Computed values

Task: estimate the ωB97X-D3(BJ) result for the product complex of the gas-phase reaction Mo(N(CH3)2)4 + SiH3NHSiH3 → Mo(N(SiH3)2)(N(CH3)2)3 + HN(CH3)2 (singlet; second reactant: a molecular model of an imide bridge; surface modeled: silicon nitride).
Answer: length of the Mo–N bond that is cleaved in the reaction 2.49 Å, Mo–N Mayer BO (bond cleaved in the reaction) 0.25, length of the H–N bond that is cleaved in the reaction 2.83 Å, H–N Mayer BO (bond cleaved in the reaction) 0.00, Mo–N distance (bond formed in the reaction) 2.02 Å and Mo–N Mayer BO (bond made in the reaction) 0.70

Q: What does ωB97X-D3(BJ) give for gaseous Mo(NtBu)H (name: (tert-butylimido)hydridomolybdenum)?
A: The distance between Mo and N is 1.717 Å, the distance from central Mo to ligand H is 1.789 Å and the angle subtended at Mo by H and N is 130 degrees.

Task: estimate the ωB97X-D3(BJ) result for gaseous Mo(NtBu)2(OH) (name: bis(tert-butylimido)(hydroxo)molybdenum).
Answer: distance from central Mo to ligand N 1.727 Å, distance between Mo and O 1.918 Å, angle N-Mo-N 113 degrees, smallest ∠(N–Mo–O) 120 degrees and ∠(N–Mo–O)_max 121 degrees

Q: What does ωB97X-D3(BJ) give for the gas-phase protolysis Mo(CH2CHCH2)Cp(CO)2 + N2H4 → Mo(NH2NH)Cp(CO)2 + CH3CHCH2?
A: The distance between the newly bonded Mo and N atoms in the first product is 2.10 Å, the Mayer's bond order for the new molybdenum-nitrogen bond in the first-listed product is 1.41, the Hirshfeld charge of Mo in the first product is 0.38 e, the length of the newly formed H–C bond in the second product is 1.10 Å and the BO_Mayer(H–C) of the new bond in product 2 is 0.96.

Q: What does ωB97X-D3(BJ) give for the gas-phase reaction Mo(N(CH3)2)4 + SiH3OH → Mo(N(CH3)2)3(OSiH3) + HN(CH3)2 (second reactant: a molecular model of a lone silanol, in its smallest model; surface modeled: silica)?
A: The length of the first reactant's molybdenum–nitrogen bond undergoing reaction is 1.93 Å, the Mayer bond order (MBO) of the reactive Mo–N bond in the first reactant is 0.96, the Hirshfeld stockholder charge of the first reactant's molybdenum atom is 0.64 e, the internuclear distance of the reacting H–O bond in the second reactant is 0.96 Å and the Mayer bond order of the second reactant's reacting hydrogen–oxygen bond is 0.94.

Q: What does ωB97X-D3(BJ) give for gaseous Mo(NtBu)2(OH)⁻ (singlet, anion of: bis(tert-butylimido)(hydroxo)molybdenum)?
A: The distance from central Mo to ligand N is 1.749 Å, the distance between Mo and O is 1.960 Å, the angle N-Mo-N is 115 degrees and the angle subtended at Mo by N and O is 122 degrees.

Q: What does PBE0-D3(BJ) give for gaseous [Mo(NMe2)4]2?
A: The Mo-L bond length (L bound through N) is 1.933 Å, the central Mo atomic charge from intrinsic atomic orbitals is 1.11 e, the net atomic charge of the central molybdenum atom by Bader partitioning is 1.90 e and the intramolecular distance between the two central atoms is 6.680 Å.

Q: What does ωB97X-D3(BJ) give for the gas-phase reaction MoCl5 + Si(NH2)(OSiH3)3 → Mo(NH2)Cl4 + SiCl(OSiH3)3 (second reactant: a molecular model of an amino group on oxide; surface modeled: silicon oxynitride)?
A: The distance between the newly bonded Mo and N atoms in the first product is 1.86 Å, the Mayer's bond order for the new molybdenum-nitrogen bond in the first-listed product is 1.41, the Hirshfeld charge of Mo in the first product is 0.70 e, the length of the newly formed Si–Cl bond in the second product is 2.06 Å, the BO_Mayer(Si–Cl) of the new bond in product 2 is 1.12 and the Hirshfeld partial charge on Si at the reaction center of the second product is 0.57 e.

Task: estimate the ωB97X-D3(BJ) result for gaseous Mo(NH2)4⁺ (doublet, cation of: tetraamidomolybdenum).
Answer: distance from central Mo to ligand N 1.886 Å, smallest ∠(N–Mo–N) 107 degrees and maximum N-Mo-N angle 114 degrees

Q: What does PBE0-D3(BJ) give for gaseous [Mo(NEtMe)4]2?
A: The Mo-L bond length (L bound through N) is 1.934 Å, the central Mo atomic charge from intrinsic atomic orbitals is 1.10 e, the net atomic charge of the central molybdenum atom by Bader partitioning is 1.89 e and the intramolecular distance between the two central atoms is 6.967 Å.

Task: estimate the ωB97X-D3(BJ) result for gaseous Mo(NtBu)H2⁺ (doublet, cation of: (tert-butylimido)dihydridomolybdenum).
Answer: distance between Mo and N 1.644 Å, distance from central Mo to ligand H 1.662 Å, angle H-Mo-H 95 degrees and angle subtended at Mo by H and N 92 degrees